First-principles data

| crystal | system | functional | remark | result |
|---|---|---|---|---|
| H/Ge(110) surface, H-covered everywhere but the reaction site | reaction F* + H* → HF(g) (recombinative desorption) at two bonded surface atoms (Ge-F and Ge-H), lateral cell area of 1.36 nm² | HSE06-D3(BJ)//r2SCAN+rVV10 with a CCSD(T) cluster correction | not checked against measurements | ΔE$_{rxn}$ (separated products) 1.71 eV; E$_{rxn}$, adsorbed final state, no desorption 1.43 eV; product desorption energy 0.29 eV |
| Sr and Sn co-doped wurtzite GaN (12.5% and 12.5% of cation sites, respectively) | cell relaxed to zero stress, single Ga$_{36}$Sr$_{6}$Sn$_{6}$N$_{48}$ SQS, all units switched together via the layered hexagonal phase | DFT (PBEsol) | the same calculation in r2SCAN+rVV10 missed its lab check; real films switch at far lower fields | ideal coercive field from the steepest point of the switching energy profile, forward 34.3 MV/cm; intrinsic switching field from the maximum slope of the energy path, backward 32.1 MV/cm |